DFT results

One CH4 molecule in amorphous SiO2 of low density (at one cell's bottleneck, in a ring of 10 Si and 10 O atoms, centred 2.79 Å from the nearest atom of the undisturbed glass, closest contact H to O 2.42 Å, at the transition state) was studied in r2SCAN+rVV10 (remark: the glass is a bond-switching model), where its rigid-host harmonic frequency ω of guest mode 13 (in descending order of frequency) equals 120 cm-1.